Calculated properties

With PBEsol, we obtain for bismite (bismuth trioxide) a magnetic moment of 0.00 μB per atom. Calculations on tetragonal Ni3Te (space group I4/mmm, #139) with r2SCAN (remark: the magnetic order is undecided) yield a magnetic moment of 0.00 μB per atom.